WMoS2Te2 (space group P3m1), neutral molybdenum vacancy (V_Mo) (next to 3 S and 3 Te), 36 atoms/cell | rev-vdW-DF2 | average outward displacement of the defect's nearest neighbors: 0.002 angstrom | maximum displacement of a host atom from its unrelaxed position: 0.246 angstrom
Co3O4 (space group Fd-3m), neutral Co vacancy (4-fold site), 28-atom cell | DFT (PBE) | average outward displacement of the defect's nearest neighbors: 0.079 angstrom | maximum displacement of a host atom from its unrelaxed position: 0.080 angstrom
CrN (space group I4/mmm), neutral chromium vacancy (V_Cr), 32 atoms/cell | DFT (PBEsol) | average outward displacement of the defect's nearest neighbors: 0.052 angstrom | maximum displacement of a host atom from its unrelaxed position: 0.105 angstrom
CdZnSSe (space group Pmm2), neutral zinc on the cadmium site (Zn_Cd), +0.75% biaxial strain in the (100) plane ({100} in the parent tetragonal cell), 32-atom supercell | DFT (PBEsol) | average outward displacement of the defect's nearest neighbors: -0.152 angstrom | maximum displacement of a host atom from its unrelaxed position: 0.161 angstrom